When oxygen vacancy (V_O) in the vicinity of the SiO$_{2}$/Si(111) interface (1.0 Å from interface 2 in a-SiO$_{2}$, coordinated by 2 Si) is calculated with r2SCAN (remark: one site in one model; one charge is only metastable; not converged with the cell's size; the same calculation in HSE06 missed its lab check), the Fermi energy relative to the Si VBM at which charge states +2 and +1 are equally stable is -0.30 eV and the Fermi energy relative to the Si VBM at which charge states +2 and 0 are equally stable is -1.35 eV.